First-principles data

With r²SCAN, we obtain for KNbS2 (P63/mmc) a rise of pressure for each kelvin at fixed volume and 300 K by r2SCAN of 2.30 MPa/K.